{"formula": "monocation [Zn(C₆H₁₂NO₄)(H₂O)₂]⁺ in water solution", "case": "distorted octahedral, singlet, ligand bound by 2 alcohol OH, 1 amine N and 1 carboxyl O, protonated at coordinated alcohol O ×2; ligand, in any protonation state: bicinate", "xc": "ωB97M-V/SMD//B3LYP-D4 with no outer waters", "IAO net charge q(Zn) [e]": 1.55, "intrinsic atomic orbital charge on the bicinate ligand [e]": -0.69, "average intrinsic atomic orbital (IAO) charge per coordinated water molecule [e]": 0.07, "intrinsic atomic orbital (IAO) charge of the most positive hydrogen [e]": 0.438}